Simulation summary

compound	space group	system	theory	remark	segregation energy to the dislocation with EF at VBM + 0.08 eV, sign chosen so that positive means attraction [eV]	segregation energy to the dislocation with EF at VBM + 0.59 eV, sign chosen so that positive means attraction [eV]
Si	Fd-3m	Sn on Si's site at the 90° Shockley partial, Burgers vector 1/6⟨112⟩, line along ⟨110⟩, glide plane (111), core structure: glide set, with the single-period reconstruction, one defect per 15.4 Å of line	r2SCAN	this method missed its lab check	0.48	0.48